DFT results

- cubic CsH(110) on a rhombohedral Cs2O(0001) substrate: r2SCAN+rVV10 work of separation 0.18 J/m², shortest distance across 2.88 Å, interface dipole 0.27 eV